DFT results

formula; system; method; remark; solution energy (taking up rock-salt CaO and giving off monoclinic HfO2) [eV per Ca]; change on doping in the vacuum-level step (face near the dopants minus far face) [eV]
substrate-free HfO2 film 6 cation layers thick, cut parallel to the (101) plane of the tetragonal P42/nmc crystal; indexed to lattice parameters 3.6, 3.6 and 5.2 Å, clean slab, each 45 Å² surface cell containing 1 O vacancy and 1 Ca on second-cation-layer Hf sites; r2SCAN on r2SCAN+rVV10 geometries; "not checked against measurements; the doped film is only metastable"; -0.982; -0.89